Computed values

* NaLiTaNbO6 (R3), +3.6% uniaxial strain along [0001]: LDA calculated E_gap 4.21 eV
* cadmium tin oxide CdSnO2 (P4/nmm): PW91 average DOS within approximately ±0.2 eV of the Fermi level 0.180 states/eV per atom
* yttrium scandium indium nitride YSc2InN4 (Cm), +1.5% uniaxial strain along [100], other dimensions held: PBEsol mean nearest-neighbour distance 2.283 angstrom, shortest Sc–neighbor distance in the first coordination shell 2.224 angstrom, maximum first-shell Sc–neighbour separation r_max 2.394 angstrom
* Pt2NiCd (C2/m), +1% biaxial strain in the (010) plane: LDA (remark: doubtful) energy relative to the unstrained structure 2.800 meV/atom
* gamma′-WCo3: r²SCAN+rVV10 elastic Debye temperature θ_D 523.7 K
* hafnium zirconium niobium nitride Hf2Zr2NbN5 (I4/mmm), at 2.5 GPa: PBE lattice constant a 3.192 angstrom, unit-cell edge length c 22.72 angstrom, calculated density 10.07 g/cm³, mean nearest-neighbour distance 2.239 angstrom, shortest Nb–neighbor distance in the first coordination shell 2.257 angstrom, maximum first-shell Nb–neighbour separation r_max 2.268 angstrom
* CuPt-type InGaP2, at 1 GPa: MACE-MPA-0 (machine-learned potential) cell volume per atom 23.6 Å³ per atom
* scandium indium aluminum nitride ScInAl2N4 (P1), P1 order with 67% unlike pairs: PBE enthalpy of formation -1.03 eV/atom
* scandium indium oxide ScInO3 (R3c), -4.5% biaxial strain in the (0001) plane: PBE0 calculated E_gap 5.16 eV
* tetragonal BaNi2As2, at 1.5 GPa: PBE cell volume per atom 20.0 Å³ per atom
* hafnium zirconium oxide HfZr3O8 (Amm2), -2% biaxial strain in the (001) plane: PBEsol reciprocal of the direction-averaged inverse hole effective mass 1.144 m0, energy relative to the unstrained structure 16.67 meV/atom, average of the two in-plane principal stresses (tension taken as positive) -12.19 GPa
* silver gallium sulfide AgGaS2 (Pmn2_1), on the lattice of InGaS2: HSE06 calculated E_gap 0.96 eV; vs measured: unstrained AgGaS2 (I-42d): band gap = 2.62 eV (298 K)
* barium zirconium titanium oxide Ba2ZrTiO6 (P4/mmm), +0.5% biaxial strain in the (100) plane: PBEsol (remark: without LO-TO splitting) ω_max(Γ) 678 cm^-1
* AlI3O9 (P6_3): r2SCAN cell volume per atom 14.2 Å³ per atom
* AlIn4GaTe3Se3, free-standing 2D crystal, -1.5% biaxial strain in its plane: rSCAN (remark: doubtful) CBM depth below vacuum 3.64 eV
* CrSO6 (I4/mmm), at 7.5 GPa: PW91 average DOS within approximately ±0.4 eV of the Fermi level 0.486 states/eV per atom
* barium vanadium silver oxide Ba2V2AgO6 (I4/mmm): r2SCAN total magnetic moment per atom 0.00 μB per atom
* indium aluminum nitride In3AlN4 (P3m1): PBEsol isotropic shear modulus μ (Hill approximation) 61.22 GPa, E_VRH 161.4 GPa, elastic constant C11 229.9 GPa, elastic constant C12 107.2 GPa, elastic constant C13 96.44 GPa
* beryllium zinc oxide BeZnO2 (P3m1): GW (G₀W₀@PBE) calculated E_gap 4.06 eV
* HfGe2SiO8 (P3): SevenNet-l3i5 (machine-learned potential) cell volume per atom 20.0 Å³ per atom
* hafnium platinum telluride HfPtTe4 (P2/m): PBE+D3(BJ) Fermi-level density of states 0.362 states/eV per atom
* CdNiCl4 (I-4), on the lattice of CdZnCl4: PBEsol total magnetic moment per atom 0.33 μB per atom
* hafnium tungsten nitride HfWN2 (P-6m2): PBE enthalpy of formation -0.98 eV/atom
* ZrGeSi4N8 (R3m), +1% biaxial strain in the (11-20) plane: GFN1-xTB (tight binding) calculated E_gap 1.53 eV